Computed values

Within LDA+U, Fe substituting for Ga (site 1 of 4) in delta-GaSe (space group P63mc) (12.5% Fe) (remark: doubtful: the moment doesn't fit the electron count, so bands are partly filled on this k-mesh) is found to have a M_tot per cell of 3.579 μ_B and a maximum local spin moment of 3.223 μ_B. A neutral Se-on-Pb antisite defect in Pb1 Se4 Sn3 (space group Pm-3m) (32-atom simulation cell, with respect to the elemental phases) was studied in PBE (remark: doubtful: it includes the strain energy of another functional's geometry), where its E_form equals 2.30 eV. The (111) surface plane of auricupride (AuCu3) (4.3 Å thick film) was studied in LDA, where its electronic density of states near the Fermi level (within about 0.2 eV) equals 0.311 states/eV per atom. Within r2SCAN, the (100) surface plane of Cd1 Hg3 Mg1 S5 (space group Imm2) (6.2 Å thick film) is found to have a valence band maximum below the vacuum level of 5.63 eV. A neutral vacancy on the N sublattice (next to 1 Si) in N2 Si1 Zn1 (space group R3m) (28-site supercell) was studied in PBEsol, where its maximum local spin moment equals 0.139 μ_B. A sheet of Se4 Sn1 V1 (space group P2/m) (2 monolayers) was studied in vdW-DF-cx, where its work function Φ equals 5.51 eV. Ni2 O8 Si1 Ti1 Zn2 (space group Imm2) was studied in PBE (remark: doubtful: it includes the strain energy of another functional's geometry), where its formation energy referenced to the F-43m phases of Ni4TiSiO8 and Zn4TiSiO8 equals 0.180 meV atom⁻¹. diamond cubic Si was studied in PBE, where its compression modulus equals 89 GPa. In experiments on it, the bulk modulus is 100 GPa (cubic). Within r2SCAN+D3(BJ), a sheet of Mo2 S1 Se2 Te1 (space group P2_1/m) (2 monolayers) is found to have a mh* (harmonic average over directions) of 1.826 mₑ. Li1 N6 Na1 Si4 (space group Cm) was studied in PBEsol, where its effective mass of electrons equals 0.47 mₑ. The (110) surface of zinc-blende AlP (space group F-43m) (11.7 Å film) was studied in WC, where its E_vac − E_CBM equals 4.51 eV. The (100) surface plane of Co1 Cu1 Ni1 (space group Imm2) (3.7 Å thick film) was studied in PBEsol, where its mean nearest-neighbour distance equals 2.333 Å, its geometric slab thickness excluding atomic radii equals 2.463 Å and its minimum distance between any two atoms equals 2.141 Å.